Simulation summary

crystal	system	functional	closest tantalum–carbon distance, charge state +3 [angstrom]	off-centre displacement of the Ta atom at charge +3 [angstrom]	closest tantalum–silicon distance, charge state +1 [angstrom]	off-centre displacement of the Ta atom at charge +1 [angstrom]	closest tantalum–carbon distance, charge state 0 [angstrom]	off-centre displacement of the Ta atom at charge 0 [angstrom]
zinc-blende SiC	tantalum dopant on a carbon site	DD-RSH-CAM	2.10	1.37	2.30	0.99	2.28	1.06